{"compound": "O at an interstitial site near the interface between (1-100)-oriented 4H-SiC and its SiO2 overlayer", "system": "0.1 Å into the amorphous SiO2 from interface 2, bonded to 1 C + 2 Si at charge +2, bonded to 2 Si at charge -2", "method": "HSE06", "remark": "one site in one model; its rebonding leaves an atom further out short of a bond; its depth differs with its charge; this method missed its lab check", "transition level above valence band of 4H-SiC (0/-2) [eV]": 2.79, "transition level below conduction band of 4H-SiC (0/-2) [eV]": 0.34, "transition level above valence band of amorphous SiO2 (0/-2) [eV]": 5.29, "transition level below conduction band of amorphous SiO2 (0/-2) [eV]": 2.18}